Computed values

## amorphous InGaZnO4 (cooled at 270 K/ps), In atom (bonded to 5 O; to 6 O without the defect; 2.50 Å from the defect) at an O vacancy (charge +2; the missing O was bonded to 3 In; nearest metals In at 2.3 Å, In at 2.5 Å, In at 2.7 Å, In at 3.2 Å and Ga at 3.5 Å)
r²SCAN results
remark: such values missed their lab check, which had only other elements; a learned potential made the glass
quadrupole coupling C_Q of ¹¹⁵In: -253 MHz
field-gradient asymmetry η: 0.32